polar orthorhombic HfO2 (space group 29) with cation-site La at 6.25% and compensating O vacancies on 1.56% of the O sublattice, clamped to the polar phase's (111) plane at -3% biaxial strain, in its own lowest orientation, one quasi-random Hf30La2O63 cell / r2SCAN+rVV10 (remark: not checked against measurements) / energy relative to the polar Pca21 film -1.4 meV per formula unit
Lu-doped antipolar orthorhombic Pbca ZrO2 with 6.25% Lu on the cation sites and 1.56% charge-compensating O vacancies on the O sites, clamped to the polar phase's (001) plane at +2% biaxial strain, in its own lowest orientation, one quasi-random Zr30Lu2O63 cell / DFT-LDA (remark: not checked against measurements) / energy relative to the polar Pca21 film -20.9 meV per formula unit
defective monoclinic ZrO2 (P21/c) containing non-charge-compensated O vacancies, 1.56% of O sites, clamped to the polar phase's (001) plane at 0% biaxial strain, in its own lowest orientation, Zr32O63 cell / r2SCAN+rVV10 (remark: not checked against measurements) / energy relative to the polar Pca21 film -25.1 meV per formula unit
Ga-doped m-ZrO2 (P21/c), 6.25 cat% Ga, with 1.56% compensating O vacancies, clamped to the polar phase's (001) plane at -3% biaxial strain, in its own lowest orientation, one quasi-random Zr30Ga2O63 cell / HSE06 on r2SCAN+rVV10 geometries (remark: not checked against measurements) / energy relative to the polar Pca21 film -48.9 meV per formula unit